Simulation summary

DFT-r2SCAN run on AlAuInSc in Pmmm finished: volume = 18.9 Å³/atom
PET-OMat-S (machine-learned potential) run on Ba4CuO6Zn in C2/m finished: lowest optical phonon at the zone centre (negative if imaginary) = 75.60 cm⁻¹
PET-MAD-S 1.6 (machine-learned potential) run on Rb4SeTe in P4/mmm finished: lowest optical phonon at the zone centre (negative if imaginary) = 50.74 cm⁻¹, mean lattice thermal conductivity at 300 K = 1.524 W/(m K), lattice thermal conductivity across the c axis at 300 K = 1.596 W/(m K), lattice thermal conductivity along the c axis at 300 K = 1.378 W/(m K), mean lattice thermal conductivity at 300 K with a single isotope of each element = 1.530 W/(m K)
DFT-HSE06 run on AuClI2K4 in P2/m finished: theoretical smallest direct gap = 3.939 eV
PET-OMAD-S (machine-learned potential) run on NbTaRuC in P-6m2 finished: volume = 13.5 Å³/atom
DFT-r2SCAN run on BiIn4Sb2Se in I-42m, +1% biaxial strain in the (100) plane finished: lowest optical phonon at the zone centre (negative if imaginary) = 34.26 cm⁻¹
DFT-HSE06 run on In2Ga2P2SbAs in P2 finished: formation energy = -0.31 eV/atom
DFT-HSE06 run on Bi2InO4Sc3 in Amm2 (remark: doubtful: the cell and its end members may not have kept one structure) finished: energy of mixing from Sc2BiO2 and In2BiO2 in the I4/mmm structure = -9.363 meV/atom
DFT-PBEsol run on AlO3Y in Pnma, -1.2% uniaxial strain along [100] finished: theoretical smallest direct gap = 5.647 eV
DFT-r2SCAN run on CdClI3Rb2 in Immm finished: lowest optical phonon at the zone centre (negative if imaginary) = 12.28 cm⁻¹, mean electronic relative permittivity = 3.309, long-wavelength refractive index (mean over directions) = 1.819
PET-OMat-S (machine-learned potential) run on SrCuPtGe2 in I-4m2 finished: shear modulus (Hill average) = 16.71 GPa, Young's modulus (Hill average) = 46.61 GPa, elastic constant C11 = 129.5 GPa, elastic constant C12 = 28.22 GPa, elastic constant C13 = 60.47 GPa, elastic constant C33 = 109.7 GPa
DFT-r2SCAN run on In4AlP4Sb in R3m finished: theoretical band gap = 0.60 eV
DFT-HSE06 run on InFeB2O6 in R-3, +2% uniaxial strain along [11-20] (remark: not the ground state) finished: theoretical band gap = 3.48 eV
DFT (LDA) run on Nb2NiSi2 in Immm finished: density of states within about 0.2 eV of the Fermi level = 0.292 states/eV per atom
DFT-PBEsol run on GaMg2Sn in I4/mmm finished: phonon-limited resistivity at 300 K = 10.2 μΩ cm
DFT-HSE06 run on AgAl3 in P21/m finished: theoretical band gap = 0.00 eV